DFT results

| compound | symmetry | system | method | remark | hole effective mass (harmonic mean over directions) [m_0] |
|---|---|---|---|---|---|
| SrAl₂B₂O₇ | R32, #155 | in the BaAl₂B₂O₇ lattice | DFT (LDA) | doubtful | 4.677 |